First-principles data

With PBEsol, we obtain for TlPtPdZr [F-43m] a density of states within about 0.2 eV of the Fermi level of 0.622 states/eV per atom and a mean Fermi velocity of 4.527 10⁵ m/s. With sX-LDA, we obtain for NbMoHf [P4/nmm] a density of states within about 0.2 eV of the Fermi level of 1.022 states/eV per atom. With WC, we obtain for NbTi2Sb [Ama2] (-1.5% biaxial strain in the (001) plane) a density of states within about 0.2 eV of the Fermi level of 1.318 states/eV per atom. Calculations on In2Au2Sr [P4/nmm] with HSE06 yield a density of states within about 0.2 eV of the Fermi level of 0.394 states/eV per atom. With r2SCAN+D3(BJ), we obtain for AlMg2Si2 [Immm] (+0.8% uniaxial strain along [010]) a density of states within about 0.2 eV of the Fermi level of 0.309 states/eV per atom, an energy relative to the unstrained cell of 0.729 meV/atom and a uniaxial stress, positive in tension of 1.545 GPa. With r2SCAN, we obtain for CuPtRhTi [Pmmm] (at 6 GPa) a density of states within about 0.2 eV of the Fermi level of 0.192 states/eV per atom and a mean Fermi velocity of 4.364 10⁵ m/s. Calculations on BiGd4SbN4 [P4/mmm] with r2SCAN yield a density of states within about 0.2 eV of the Fermi level of 0.435 states/eV per atom, a spin polarisation near the Fermi level of 55.46 %, a shear modulus (Hill average) of 18.76 GPa, a Young's modulus (Hill average) of 49.30 GPa, an elastic constant C11 of 84.80 GPa and an elastic constant C12 of 43.76 GPa. With WC, we obtain for Cu7Fe [Fm-3m] (remark: not the ground state) a density of states within about 0.2 eV of the Fermi level of 0.877 states/eV per atom, a spin polarisation near the Fermi level of -70.33 % and a largest spin moment on one atom of 2.363 μB. With LDA, we obtain for In4AgPt2 [R-3m] a density of states within about 0.2 eV of the Fermi level of 0.413 states/eV per atom. With r2SCAN+SOC, we obtain for Al4GaY2Si [Amm2] (-1.5% biaxial strain in the (001) plane) a density of states within about 0.2 eV of the Fermi level of 0.198 states/eV per atom. With PBEsol+SOC, we obtain for full-Heusler ZrCo2Ga [Fm-3m] a density of states within about 0.2 eV of the Fermi level of 0.486 states/eV per atom, a largest spin moment on one atom of 0.558 μB and a largest orbital moment on one atom, in size of 0.018 μB. With PBEsol+SOC, we obtain for L12 GaFe3 (spins up-up-down) a density of states within about 0.2 eV of the Fermi level of 1.239 states/eV per atom, a largest spin moment on one atom of 1.907 μB, a largest orbital moment on one atom, in size of 0.070 μB and an energy relative to the parallel start of 236.0 meV per Fe atom. Measurements on GaFe3 (Fm-3m) find an ordered moment of 2.18 μB (for Fe, 298 K, site D).